| Crystal | Case | Theory | Remark | Energetically most favourable coverage on a per-molecule basis, of 2.48 and 3.73 [molecules/nm²] |
|---|---|---|---|---|
| clean monoclinic ZrO2(001) | ordered monolayer of the carboxylic acid C5H10O2 (R-COOH → RCOO* + H*, R = butyl, H* on a surface anion) | optB88-vdW on rev-vdW-DF2 geometries | this kind of calculation missed its lab check; at one density or more, includes a rearrangement of the surface | 2.48 |